MgNb2O5 (Cmcm)
functional: r2SCAN
volume: 12.4 Å³ per atom